Computed values

| compound | system | method | remark | result |
|---|---|---|---|---|
| a-InZnO (In:Zn = 1:3) | In atom (bonded to 5 O; 3.99 Å from the defect) at an O vacancy holding one H (charge -1; as H on metal; the missing O was bonded to 1 In and 3 Zn; nearest metals Zn at 2.0 Å, Zn at 2.1 Å, Zn at 2.4 Å, In at 2.5 Å and Zn at 3.1 Å) | r2SCAN | such values missed their lab check, which had only other elements; a learned potential made the glass; it may ionize in a larger cell; metals trap two of the electrons, and in HSE06 such forms are almost never as stable as charge +1; includes a lasting rearrangement of the glass | nuclear quadrupole interaction constant C_Q(¹¹⁵In) -150 MHz; quadrupole asymmetry parameter η 0.78 |
| amorphous In-Ga-Zn oxide (In:Ga:Zn = 3:1:1) | In atom (bonded to 5 O and 1 H; to 6 O without the defect; 1.84 Å from the defect) at an O vacancy holding two H (charge 0; as two H on metals; the missing O was bonded to 3 In; nearest metals In at 2.0 Å, In at 2.2 Å, In at 2.5 Å, Zn at 2.6 Å and In at 3.6 Å) | HSE06 on r²SCAN geometries | such values missed their lab check, which had only other elements; a learned potential made the glass | nuclear quadrupole interaction constant C_Q(¹¹⁵In) 130 MHz |
| a-InZnO (In:Zn = 1:1) | In atom (bonded to 6 O; 3.80 Å from the defect) at an O vacancy (charge +2; the missing O was bonded to 1 In and 3 Zn; nearest metals Zn at 2.0 Å, Zn at 2.2 Å, Zn at 2.5 Å, In at 2.6 Å and Zn at 3.4 Å) | LAK on r²SCAN geometries | such values missed their lab check, which had only other elements; a learned potential made the glass | nuclear quadrupole interaction constant C_Q(¹¹⁵In) -136 MHz |
| amorphous In-Ga-Zn oxide (In:Ga:Zn = 3:1:2) | In atom (bonded to 5 O; 2.87 Å from the defect) at an O vacancy (charge +2; the missing O was bonded to 3 In and 1 Zn; nearest metals Zn at 1.9 Å, In at 1.9 Å, In at 2.6 Å, In at 2.9 Å and In at 3.0 Å) | HSE06 on r²SCAN geometries | such values missed their lab check, which had only other elements; a learned potential made the glass | nuclear quadrupole interaction constant C_Q(¹¹⁵In) -164 MHz |
| amorphous InGaZnO4 | In atom (with a share of the trapped electrons; neighbours O at 2.08, 2.12 and 2.30 Å; nearest metal Zn at 2.50 Å; 2.98 Å from the defect) at an O vacancy holding one H (charge -1; as H on metal; the missing O was bonded to 1 In and 3 Zn; nearest metals Zn at 1.7 Å, Zn at 1.9 Å, Zn at 2.6 Å, In at 3.1 Å and Ga at 3.3 Å) | LAK on r²SCAN geometries | such values missed their lab check, which had only other elements; a learned potential made the glass; metals trap two of the electrons, and in HSE06 such forms are almost never as stable as charge +1 | nuclear quadrupole interaction constant C_Q(¹¹⁵In) 363 MHz; quadrupole asymmetry parameter η 0.89 |
| amorphous In-Ga-Zn oxide (In:Ga:Zn = 1:1:4) | In atom (bonded to 5 O at 2.10 to 2.31 Å), defect-free, quenched sample 3 | LAK on r²SCAN geometries | such values missed their lab check, which had only other elements; a learned potential made the glass | nuclear quadrupole interaction constant C_Q(¹¹⁵In) -122 MHz |
| amorphous 2:1:2 indium-gallium-zinc oxide | In atom (bonded to 6 O; 3.55 Å from the defect) at an O vacancy holding two H (charge 0; as two H on metals; the missing O was bonded to 3 In and 1 Ga; nearest metals Ga at 1.9 Å, In at 2.3 Å, In at 2.6 Å, In at 2.6 Å and Ga at 3.3 Å) | r2SCAN | such values missed their lab check, which had only other elements; a learned potential made the glass | nuclear quadrupole interaction constant C_Q(¹¹⁵In) -84 MHz; quadrupole asymmetry parameter η 0.62 |
| a-InGaO (In:Ga = 3:1) | In atom (bonded to 5 O; 3.52 Å from the defect) at an O vacancy (charge 0; the missing O was bonded to 2 In and 1 Ga; nearest metals Ga at 1.6 Å, In at 2.0 Å, In at 2.2 Å, Ga at 3.0 Å and In at 3.5 Å) | HSE06 on r²SCAN geometries | such values missed their lab check, which had only other elements; a learned potential made the glass; the sign means little, as η is near 1 | nuclear quadrupole interaction constant C_Q(¹¹⁵In) -133 MHz |
| amorphous In$_{2}$O$_{3}$ (a-In$_{2}$O$_{3}$) | In atom (bonded to 5 O; to 6 O without the defect; 2.99 Å from the defect) at interstitial H (charge -1; as a hydroxyl; nearest metals In at 2.6 Å, In at 2.7 Å, In at 2.8 Å, In at 2.9 Å and In at 3.0 Å) | r2SCAN | such values missed their lab check, which had only other elements; a learned potential made the glass; metals trap two of the electrons, and in HSE06 such forms are almost never as stable as charge +1; includes a lasting rearrangement of the glass | nuclear quadrupole interaction constant C_Q(¹¹⁵In) 185 MHz; quadrupole asymmetry parameter η 0.26 |
| amorphous 2:2:1 indium-gallium-zinc oxide | In atom (bonded to 6 O at 2.10 to 2.36 Å), defect-free, quenched sample 5 | r2SCAN | such values missed their lab check, which had only other elements; a learned potential made the glass | nuclear quadrupole interaction constant C_Q(¹¹⁵In) 109 MHz; quadrupole asymmetry parameter η 0.45 |
| amorphous In-Ga-Zn oxide (In:Ga:Zn = 2:1:1) | In atom (with a share of the trapped electrons; neighbours O at 2.04, 2.08, 2.20 and 2.22 Å; nearest metal Zn at 2.64 Å; 2.11 Å from the defect) at an O vacancy (charge 0; the missing O was bonded to 3 In and 1 Zn; nearest metals Zn at 1.7 Å, In at 2.1 Å, In at 2.1 Å, In at 2.6 Å and In at 3.5 Å) | LAK on r²SCAN geometries | such values missed their lab check, which had only other elements; a learned potential made the glass | nuclear quadrupole interaction constant C_Q(¹¹⁵In) 199 MHz; quadrupole asymmetry parameter η 0.19 |
| amorphous In-Ga-Zn oxide (In:Ga:Zn = 3:2:1) | In atom (neighbours O at 2.01, 2.14, 2.20 and 2.22 Å; H at 1.85 Å; nearest metal Ga at 2.86 Å; 1.85 Å from the defect) at an O vacancy holding one H (charge +1; as H on metal; the missing O was bonded to 3 In and 1 Ga; nearest metals In at 1.9 Å, In at 2.2 Å, In at 2.6 Å, Ga at 2.7 Å and In at 3.8 Å) | HSE06 on r²SCAN geometries | such values missed their lab check, which had only other elements; a learned potential made the glass | nuclear quadrupole interaction constant C_Q(¹¹⁵In) 150 MHz; quadrupole asymmetry parameter η 0.65 |
| amorphous In-Ga-Zn oxide (In:Ga:Zn = 10:1:1) | In atom (bonded to 5 O at 2.06 to 2.21 Å) (the 3rd highest in coupling of 3 such), defect-free, quenched sample 1 | r²SCAN with semicore states | such values missed their lab check, which had only other elements; a learned potential made the glass | nuclear quadrupole interaction constant C_Q(¹¹⁵In) -305 MHz |
| amorphous In-Zn oxide (In:Zn = 1:2) | In atom (bonded to 5 O; to 6 O without the defect; 2.66 Å from the defect) at an O vacancy (charge +2; the missing O was bonded to 4 In; nearest metals In at 2.4 Å, In at 2.4 Å, In at 2.5 Å, In at 2.7 Å and Zn at 3.0 Å) | LAK on r²SCAN geometries | such values missed their lab check, which had only other elements; a learned potential made the glass; the structure isn't a minimum in HSE06 | nuclear quadrupole interaction constant C_Q(¹¹⁵In) 250 MHz |
| amorphous 4:1:1 indium-gallium-zinc oxide | In atom (bonded to 6 O at 2.14 to 2.28 Å), defect-free, quenched sample 2 | LAK on r²SCAN geometries | such values missed their lab check, which had only other elements; a learned potential made the glass | nuclear quadrupole interaction constant C_Q(¹¹⁵In) -156 MHz |
| amorphous In-Ga-Zn oxide (In:Ga:Zn = 1:3:2) | In atom (bonded to 5 O; 3.75 Å from the defect) at interstitial H (charge +1; as a hydroxyl; nearest metals Ga at 2.5 Å, Zn at 2.7 Å, In at 2.8 Å, Ga at 3.4 Å and Ga at 3.4 Å) | r2SCAN | such values missed their lab check, which had only other elements; a learned potential made the glass | nuclear quadrupole interaction constant C_Q(¹¹⁵In) -306 MHz; quadrupole asymmetry parameter η 0.84 |
| amorphous In-Ga-Zn oxide (In:Ga:Zn = 4:2:3) | In atom (bonded to 4 O; to 5 O without the defect; 3.08 Å from the defect) at an O vacancy (charge +2; the missing O was bonded to 2 In and 2 Zn; nearest metals Zn at 2.3 Å, In at 2.5 Å, Zn at 2.6 Å, In at 3.1 Å and In at 3.3 Å) | LAK on r²SCAN geometries | such values missed their lab check, which had only other elements; a learned potential made the glass | nuclear quadrupole interaction constant C_Q(¹¹⁵In) 356 MHz |
| a-InZnO (In:Zn = 5:1) | In atom (bonded to 5 O; 2.72 Å from the defect) at interstitial H (charge -1; as H on metal; nearest metals In at 1.9 Å, In at 2.0 Å, In at 2.7 Å, In at 2.9 Å and In at 3.4 Å) | r2SCAN | such values missed their lab check, which had only other elements; a learned potential made the glass; usually not the lowest form at this charge; includes a lasting rearrangement of the glass | nuclear quadrupole interaction constant C_Q(¹¹⁵In) -241 MHz; quadrupole asymmetry parameter η 0.70 |
| a-InZnO (In:Zn = 2:1) | In atom (bonded to 6 O at 2.13 to 2.27 Å), defect-free, quenched sample 2 | r2SCAN | such values missed their lab check, which had only other elements; a learned potential made the glass | nuclear quadrupole interaction constant C_Q(¹¹⁵In) 154 MHz; quadrupole asymmetry parameter η 0.87 |
| amorphous 5:1:3 indium-gallium-zinc oxide | In atom (bonded to 5 O and 1 H; to 6 O without the defect; 2.05 Å from the defect) at an O vacancy holding one H (charge +1; as H on metal; the missing O was bonded to 3 In and 1 Zn; nearest metals In at 2.0 Å, In at 2.4 Å, In at 2.5 Å, Zn at 2.9 Å and In at 3.4 Å) | LAK on r²SCAN geometries | such values missed their lab check, which had only other elements; a learned potential made the glass; the structure isn't a minimum in HSE06 | nuclear quadrupole interaction constant C_Q(¹¹⁵In) 156 MHz |
| a-InGaO (In:Ga = 1:5) | In atom (bonded to 5 O; 3.51 Å from the defect) at an O vacancy holding one H (charge -1; as H on metal; the missing O was bonded to 1 In and 3 Ga; nearest metals Ga at 1.5 Å, Ga at 2.1 Å, Ga at 2.1 Å, In at 2.3 Å and In at 3.5 Å) | HSE06 on r²SCAN geometries | such values missed their lab check, which had only other elements; a learned potential made the glass; metals trap two of the electrons, and in HSE06 such forms are almost never as stable as charge +1 | nuclear quadrupole interaction constant C_Q(¹¹⁵In) -159 MHz |
| amorphous 2:1:3 indium-gallium-zinc oxide | In atom (bonded to 5 O at 2.09 to 2.18 Å) (the lower in coupling of 2 such), defect-free, quenched sample 2 | HSE06 on r²SCAN geometries | such values missed their lab check, which had only other elements; a learned potential made the glass | nuclear quadrupole interaction constant C_Q(¹¹⁵In) 202 MHz |